DFT results

| Formula | Symmetry | Theory | Result | expt. |
|---|---|---|---|---|
| Ag₂BeSnSe₄ | I4̄2m, no. 121 | r2SCAN meta-GGA | crystal density 5.60 g/cm3; ΔE vs. competing phases 39 meV/atom; cohesive energy per atom 3.28 eV atom⁻¹ | - |
| Bi₄SbS₇ | Cm, no. 8 | r²SCAN+rVV10 | crystal density 6.44 g/cm3; ΔE vs. competing phases 87 meV/atom; cohesive energy per atom 3.21 eV atom⁻¹; DOS at the Fermi level 0.31 per eV per atom | - |
| moganite (SiO₂) | - | r2SCAN meta-GGA | crystal density 2.63 g/cm3; ΔE vs. competing phases -388 meV/atom; cohesive energy per atom 6.47 eV atom⁻¹ | SiO2 (amorphous, fused quartz glass): density = 2.2 g/cm³ (293 K); SiO2 (phase not stated): cohesive energy = 6.43 eV per atom (heats of formation) |
| Zr3Ni6Al2 | Im-3m | r2SCAN meta-GGA | crystal density 7.25 g/cm3; ΔE vs. competing phases 14 meV/atom; cohesive energy per atom 5.32 eV atom⁻¹; DOS at the Fermi level 0.76 per eV per atom | - |